DFT results

Task: estimate the MACE-MPA-0 (machine-learned potential) result for MgHg3Se2Te2 [#65] (remark: without LO-TO splitting).
Answer: maximum zone-center phonon frequency (no LO-TO splitting) 224 1/cm